Computed values

| Crystal | Symmetry | Theory | Remark | Formation energy referenced to the Pnma phases of BiSCl and BiSeCl [meV per atom] |
|---|---|---|---|---|
| orthorhombic Bi2SeSCl2 | Pmc2_1 | PW91 | doubtful: it includes the strain energy of another functional's geometry | 2.540 |